Simulation summary

transition-state theory on r2SCAN+rVV10 run on methylated amorphous SiO2 (a model of SiOCH), with 2.8 Si-CH3 and 1.4 OH per nm², reaction Ru(chd)(CO)3 → Ru(chd)(CO)2* + CO (Ru(chd)(CO)3 = tricarbonyl(1,3-cyclohexadiene)ruthenium) at a full inhibitor layer of acetic acid (bound by AcOH + OH* → C2H3O2* + H2O; 0.7 per nm²), 1.45 nm² cell, gas at 10 Pa (remark: not checked against measurements; an unconfirmed saddle; one patch of a glass that a learned potential made; the slab may have a lower form; with estimated vibrations) finished: Arrhenius activation energy of the reaction from the adsorbed state (250 °C) = 1.51 eV, log10 of the prefactor of the reaction from the adsorbed state in s⁻¹ (250 °C) = 13.7, log10 of the rate constant of the reaction from the adsorbed state in s⁻¹ (250 °C) = -0.8, log10 of the reverse rate constant in s⁻¹ (250 °C) = 11.7, log10 of the reaction probability per collision (250 °C) = -14.4